Computed values

PBEsol at r²SCAN's lattice gives a Zn-site vacancy neighboring a N-for-O substitution (V_Zn–N_O) in ZnO (zinc oxide) (defect charge -2, Cs point symmetry) an average N–Zn bond length over 3 bonds to the defect N of 1.889 Å.